We ran DFT-r2SCAN on the (001) Co1 Ge1 Mg1 surface (P4/nmm) and found that its meta-GGA (r2SCAN) adsorption energy for *C is 3.49 eV, its energy of adsorption of CH3 (r²SCAN meta-GGA) is 0.71 eV and its r²SCAN adsorption energy difference ΔE_C − ΔE_CH3 is 2.78 eV.
When the (100) surface of Ni2SbTe2 (Amm2) is calculated with DFT-r2SCAN, the meta-GGA (r2SCAN) adsorption energy for *C is 4.49 eV, the energy of adsorption of CH3 (r²SCAN meta-GGA) is 0.65 eV and the r²SCAN adsorption energy difference ΔE_C − ΔE_CH3 is 3.84 eV.